Calculated properties

gas-phase reaction Al(CH3)Cl2 → Al(CH3)Cl + Cl by a collision-limit estimate on ωB97M-V//PBE0-D3(BJ) with Lindemann falloff (remark: not checked against measurements) → log10(k_max / s⁻¹) at 300 °C in 100 Pa N₂, with k_max an upper bound on the rate constant -29.2
gas-phase reaction Rh(Me-amd)(CO)2 → Rh(Me-amd)(CO) + CO, Me-amd: N,N'-dimethylacetamidinate by a collision-limit estimate on ωB97M-V//PBE0-D3(BJ) with Lindemann falloff (remark: not checked against measurements) → log10(k_max / s⁻¹) at 300 °C in 100 Pa N₂, with k_max an upper bound on the rate constant 0.4
the gas-phase reaction RuH2(PF3)4 → Ru(PF3)4 + H2 by a collision-limit estimate on r2SCAN-D4//PBE0-D3(BJ) with Lindemann falloff (remark: not checked against measurements) → log10(k_max / s⁻¹) at 300 °C in 100 Pa N₂, with k_max an upper bound on the rate constant 2.9
the gas-phase reaction Sc(Me-amd)3 → Sc(Me-amd)2(CH3) + CH3NCNCH3, Me-amd: N,N'-dimethylacetamidinate by transition-state theory on r2SCAN-D4//PBE0-D3(BJ) with Lindemann falloff (remark: the same calculation in ωB97M-V missed its lab check on main-group rates; the saddle lies below the separated products; a bond opens before this saddle, over an unknown barrier) → log10(k_max / s⁻¹) at 300 °C in 100 Pa N₂, with k_max an upper bound on the rate constant -6.9
gas-phase reaction CHCCHCCO → CHCCCCO + H by a collision-limit estimate on ωB97M-V//PBE0-D3(BJ) with Lindemann falloff (remark: not checked against measurements) → log10(k_max / s⁻¹) at 300 °C in 100 Pa N₂, with k_max an upper bound on the rate constant -15.0